{"formula": "Sr2ZnTe2F2", "sg": "P-4m2", "case": "+2.4% biaxial strain in the (100) plane", "xc": "DFT-LDA", "strain-induced change in total energy [meV atom⁻¹]": 8.548, "average in-plane normal stress (+ tensile, − compressive) [GPa]": 2.443}
{"formula": "Ta2WTi", "sg": "Fm-3m", "case": "on the lattice of Ta2WRu", "xc": "GGA-PBEsol", "remark": "doubtful", "Fermi-surface average of vF [10⁵ m/s]": 4.995}
{"formula": "CaZnRuSi2", "sg": "I-4m2", "xc": "GGA-PBEsol", "density of states within about 0.2 eV of the Fermi energy [states/eV per atom]": 0.513, "G_VRH [GPa]": 55.64, "E_VRH [GPa]": 143.7, "C11 [GPa]": 172.2, "C12 [GPa]": 79.38, "C13 [GPa]": 84.11}
{"formula": "B20 CoSi", "sg": "P2_13", "case": "+2.4% uniaxial strain along [110]", "xc": "GGA-PBEsol", "strain-induced change in total energy [meV atom⁻¹]": 5.865, "applied uniaxial stress (σ > 0 for tension) [GPa]": 7.296}
{"formula": "In6N5As", "sg": "P31m", "xc": "HSE06 hybrid DFT", "volume per atom [Å³ per atom]": 17.1}
{"formula": "NaAlSTe", "sg": "I212121", "xc": "PET-OMAD-S (machine-learned potential)", "G_VRH [GPa]": 12.72, "E_VRH [GPa]": 32.80, "frequency of the highest optical mode at Γ in the computed cell [1/cm]": 427.0, "Poisson's ratio from the Hill-averaged bulk and shear moduli": 0.290, "aggregate compressional wave velocity VP [km s⁻¹]": 3.641, "speed of sound (shear waves, polycrystal) [km s⁻¹]": 1.981}
{"formula": "ordered NiSn0.5Ge1.5", "sg": "Pn-3m", "xc": "DFT-LDA", "remark": "doubtful", "density of states within about 0.4 eV of the Fermi energy [states/eV per atom]": 0.346}
{"formula": "FrYSe2", "sg": "R-3m", "case": "+1.6% uniaxial strain along [11-20]", "xc": "HSE06 hybrid DFT", "frequency of the lowest Γ-point optical mode (negative values denote imaginary frequencies) [1/cm]": 45.79}
{"formula": "ordered Mg0.5Zn0.5BeSe2", "sg": "I-4", "xc": "PET-MAD-S 1.6+D3(BJ) (machine-learned potential)", "enthalpy of formation [eV atom⁻¹]": -1.02}
{"formula": "NbOsBi", "sg": "F-43m", "xc": "HSE12", "bulk modulus B [GPa]": 195}
{"formula": "TiNb2VN4", "sg": "Pmm2", "xc": "mBEEF", "volume per atom [Å³ per atom]": 9.8}
{"formula": "ScCuOSe", "sg": "P4/nmm", "xc": "GGA-PBEsol", "enthalpy of formation [eV atom⁻¹]": -1.89}
{"formula": "Y3SbBi2", "sg": "P-3m1", "xc": "MS-PBEl", "volume per atom [Å³ per atom]": 30.9}
{"formula": "ZnPbPAs", "sg": "R3m", "xc": "PET-OMAD-S (machine-learned potential)", "remark": "metallic, and in good metals electrons carry most of the heat; the lattice part leaves out scattering by electrons, so may be too high", "frequency of the lowest Γ-point optical mode (negative values denote imaginary frequencies) [1/cm]": 36.16, "average κL at 300 K [W m-1 K-1]": 7.074, "lattice thermal conductivity perpendicular to the c axis at 300 K [W m-1 K-1]": 8.711, "κL,c(300 K) [W m-1 K-1]": 3.799, "κl,avg (300 K, no isotope scattering) [W m-1 K-1]": 7.235}
{"formula": "CsLi2SbBr6", "sg": "R-3", "xc": "r2SCAN meta-GGA", "average electron effective mass [m_0]": 0.89}
{"formula": "IrSi", "sg": "P4/nmm", "xc": "GGA-PBEsol", "density of states within about 0.2 eV of the Fermi energy [states/eV per atom]": 0.632, "Fermi-surface average of vF [10⁵ m/s]": 4.826}